With RPBE-D3//r2SCAN+rVV10, we obtain for adsorbed H2O on a fluorinated monoclinic ZrO2 (-111) surface carrying 18.0 F atoms per nm² (coverage 0.75 per nm², intact) (remark: not checked against measurements; the surface is metastable, as it has a lower form; a bond of the surface opens) an adsorption energy (negative if bound) of -0.73 eV.
Calculations on hexafluorobutadiene adsorbed on dried amorphous SiO2, with strained, exposed Si and 1.4 free OH per nm² (coverage 0.69 per nm², intact) with HSE06-D3//r2SCAN+rVV10 (remark: the same calculation in r2SCAN+rVV10 missed its lab check; one small patch, and a learned potential made the glass; the surface is metastable, as it has a lower form; at best metastable, as a reacted form is lower in r2SCAN+rVV10) yield an adsorption energy (negative if bound) of -0.48 eV.